r²SCAN+SOC gives Al1 Cu2 S2 Se2 Tl1 (P1, No. 1) a formation energy of -0.6 eV/atom.
GGA-PBEsol predicts that ordered W0.5Mo0.5Rh3 (P-6m2, No. 187) (remark: without LO-TO splitting) has a highest zone-center phonon frequency of 250 cm-1.
SevenNet-l3i5 (machine-learned potential) gives Mn1 Ni1 P4 (P2/m, No. 10) a bulk modulus of 138 GPa.
r²SCAN gives Si2CGe (P-4m2) (-1.5% uniaxial strain along [100]) (remark: without LO-TO splitting) a highest zone-center phonon frequency of 671 cm-1.